First-principles data

Formula	Space group	Case	Theory	Remark	Result	measured
ilmenite-type LiTaO3	-	-	DFT (LDA)	-	directionally averaged hole effective mass (harmonic mean) 1.570 m₀	-
trigonal ordered Mg0.5Cd0.5Se	P3m1, trigonal	-	vdW-DF2	-	bulk modulus 40 GPa	-
monoclinic Si6C5Ge	Cm, monoclinic	-1.2% biaxial strain in the (001) plane	PET-OMAD-S (machine-learned potential)	-	energy difference ΔE with respect to the unstrained lattice 4.399 meV per atom; ⟨σ_∥⟩ (tension positive) -5.114 GPa	-
Ca2BiH	P-6m2	at 6 GPa	DFT-r2SCAN	-	unit cell dimension a 4.929 angstrom; cell length c 5.758 angstrom; volumetric mass density 3.977 g/cm³; average nearest-neighbor distance ⟨d_NN⟩ 2.846 angstrom; Bi-site bond length averaged over the 5 nearest neighbours 2.859 angstrom	-
SrSnO2	-	sheet	r²SCAN+rVV10	doubtful	conduction band minimum below the vacuum level 3.31 eV	-
orthorhombic hafnium vanadium ruthenium silicide Hf2VRu3Si3	Amm2, orthorhombic	-	DFT-PBEsol	-	DOS within ~0.2 eV of E_F 0.636 states/eV per atom; degree of spin polarisation around E_F 10.80 %; highest spin magnetic moment among all atomic sites 0.698 μB	-
C54 TiGe2	-	+1.8% shear strain between [010] and [001]	DFT-PBE	-	DOS within ~0.2 eV of E_F 0.357 states/eV per atom	-
monoclinic ordered MoS0.5Se1.5	P2/m, monoclinic	+4.5% shear strain between [010] and [001]	HSE06@PBE	-	calculated smallest valence-to-conduction band gap at the same k-point 1.681 eV	-
orthorhombic YNbCoAu intermetallic	Amm2, orthorhombic	+0.75% uniaxial strain along [001]	DFT-r2SCAN	-	unit cell dimension a 3.971 angstrom; b 3.375 angstrom; cell length c 11.24 angstrom; volumetric mass density 9.650 g/cm³; average nearest-neighbor distance ⟨d_NN⟩ 2.655 angstrom; smallest first-neighbour distance of yttrium 2.633 angstrom	-
rock-salt PbSe	Fm-3m	-	SCAN	-	ΔH_f -0.57 eV per atom	formation enthalpy = -100 kJ/mol (clausthalite, 298.15 K)
trigonal zinc cadmium telluride ZnCd5Te6	P31m, trigonal	-	Stillinger-Weber (force field)	-	V/N 33.0 Å³/atom	-
L12 Ni3Si	-	+3.6% biaxial strain in the (111) plane	DFT-PBE	-	average electron speed at the Fermi level 1.647 10⁵ m/s; energy difference ΔE with respect to the unstrained lattice 37.14 meV per atom; ⟨σ_∥⟩ (tension positive) 13.87 GPa	-
W2Ta	I4/mmm	-	DFT-PBE	doubtful: it includes the strain energy of another functional's geometry	ΔH_f -0.10 eV per atom	-
monoclinic ordered SnGe0.5Si1.5N4	Pm, monoclinic	-2% biaxial strain in the (001) plane	DFT-PBEsol	-	m_e* 0.34 m₀	-
orthorhombic ZnBi intermetallic	Pbca, orthorhombic	-	DFT-PBE	-	DOS within ~0.4 eV of E_F 0.140 states/eV per atom	-
monoclinic ordered Si3.5Ge0.5C3	Cm, monoclinic	at 8 GPa	r²SCAN+D3(BJ)	-	DOS within ~0.4 eV of E_F 0.143 states/eV per atom	-
Al2SiO5	C2/c	-	SevenNet-l3i5 (machine-learned potential)	-	ΔH_f -2.85 eV per atom	Al2SiO5 (sillimanite, Pnma): formation enthalpy = -623.7 kcal/mol (291 K)
trigonal ordered MoSSe0.5Te0.5	P3m1, trigonal	+3% biaxial strain in the (0001) plane	HSE06@PBE	-	calculated bandgap energy 0.63 eV	-
trigonal ordered InTe0.25Se0.5S0.25	P3m1, trigonal	-	MACE-MPA-0+D3(BJ) (machine-learned potential)	-	ΔH_f -0.45 eV per atom	-
hexagonal ordered W0.5Mo0.5Te2	P-6m2, hexagonal	-	PET-OMat-S+D3(BJ) (machine-learned potential)	-	bulk modulus 51 GPa	-
MgZnTe2	R-3m	-	rSCAN	-	calculated bandgap energy 0.00 eV	-
trigonal ordered Mg0.25Zn0.75O	P3m1, trigonal	+1% biaxial strain in the (0001) plane	DFT-r2SCAN	-	V/N 12.0 Å³/atom	-
cubic ordered BaZr0.5Ti0.5O3	Fm-3m, cubic	-3.6% uniaxial strain along [001], other dimensions held	SevenNet-0+D3(BJ) (machine-learned potential)	-	energy difference ΔE with respect to the unstrained lattice 18.47 meV per atom; tension-positive uniaxial stress -12.59 GPa	-
tetragonal lithium yttrium manganese fluoride LiYMn2F8	I422, tetragonal	-	DFT-r2SCAN	-	net spin moment 0.00 μB per atom	-